Computed values

compound; symmetry; method; remark; result
Amm2 KNbO3 (010) deposited on F-43m GaAs (110); -; r2SCAN+rVV10 with HSE06 band edges; -; "valence band offset (film relative to the substrate) -3.49 eV; conduction band offset (film relative to the substrate) -1.50 eV"
Al6Cd4O12Te; I-43m, cubic; r²SCAN; -; epitaxial strain on Si(111) (best simple match) 14.2 %
Pnma Mg2SiO4 (010) contacted by P6/mmm LaZn5 (11-21); -; r2SCAN+rVV10 with HSE06 band edges; this method failed a lab check: a barrier's change between two metals on one substrate; "Φ_Bn 2.48 eV; Φ_Bp 4.30 eV"
P-3m1 BaMg2Bi2(0001) on Fd-3m Ge(111); -; r2SCAN+rVV10 with HSE06 band edges; -; "valence band offset (film relative to the substrate) 0.269 eV; conduction band offset (film relative to the substrate) 0.168 eV"
Cm ScAl3N4 (010) [wurtzite (11-20)] deposited on Fd-3m Ge (110); -; r2SCAN+rVV10 with HSE06 band edges; -; "valence band offset (film relative to the substrate) -2.95 eV; conduction band offset (film relative to the substrate) 1.42 eV"
TiAl (101) deposited on LaOBr (001) (matlockite structure); -; r2SCAN+rVV10 with HSE06 band edges; -; Φ_Bn 1.26 eV
ReSc3O; C2/m, monoclinic; r²SCAN; -; bulk modulus 132 GPa
P-3m1 Ag2BaS2 (10-11) covered by I-4 Ni3P (110), coincidence cell 2; -; r2SCAN+rVV10; -; "shortest interatomic distance across the interface 2.30 Å; interface dipole potential 1.53 eV"